Calculated properties

Q: What does HSE06 hybrid DFT give for VRh in Pmma?
A: The calculated electronic band gap is 0.00 eV.

Q: What does MS-PBEl give for ZrTaMo2S8 in Pmm2 (-1% (010) biaxial strain)?
A: The calculated electronic band gap is 0.00 eV.

Task: estimate the WC result for NiSi in Pmmn (+1.12% shear strain between [001] and [010]).
Answer: calculated electronic band gap 0.00 eV
Experimentally, unstrained NiSi (Pnma) has a band gap of 0 eV (metallic, no gap).

Task: estimate the TASK result for As4Te3 in R-3m.
Answer: calculated electronic band gap 0.00 eV

Task: estimate the HSEsol result for RhNiPt2Al4 in Imm2 (-2.4% strain along [010], no Poisson relaxation).
Answer: calculated electronic band gap 0.00 eV

Q: What does r2SCAN0 give for Al2Se3S2 in Cm (+2% uniaxial strain along [010])?
A: The calculated electronic band gap is 3.65 eV.

Q: What does r2SCAN meta-GGA give for Mo2S3 in P21/m (+0.75% biaxial strain in the (001) plane)?
A: The calculated electronic band gap is 0.00 eV.

Task: estimate the HSEsol result for C7H8O2Te in P-1 (+1.5% strain along [010], no Poisson relaxation) (remark: doubtful: a control may not isolate what it is meant to, or may not be quite as described).
Answer: calculated electronic band gap 2.96 eV

Task: estimate the HSE06 hybrid DFT result for PbCd2SSe2 in Cm.
Answer: calculated electronic band gap 2.36 eV

Task: estimate the HSE06+D3 result for monoclinic benzene (C6H6) in P21/c (+1.5% (001) biaxial strain).
Answer: calculated electronic band gap 5.37 eV

Q: What does HSE06 hybrid DFT give for Ga2AlAs2P in P3m1?
A: The calculated electronic band gap is 1.60 eV.

Task: estimate the EV93 result for ZrAuIn in F-43m.
Answer: calculated electronic band gap 0.47 eV

Task: estimate the WC result for PuGa2 in P6/mmm (+2.25% biaxial strain in the (11-20) plane).
Answer: calculated electronic band gap 0.00 eV

Task: estimate the GGA-PBEsol result for Li2TlAsS4 in I-42m (+1.5% (100) biaxial strain).
Answer: calculated electronic band gap 1.22 eV

Task: estimate the HISS result for Ni11Si5 in Pm-3m.
Answer: calculated electronic band gap 0.00 eV

Task: estimate the evGW0@r2SCAN result for InAl4PSb4 in I-4 (under an applied pressure of 0.5 GPa).
Answer: calculated electronic band gap 1.79 eV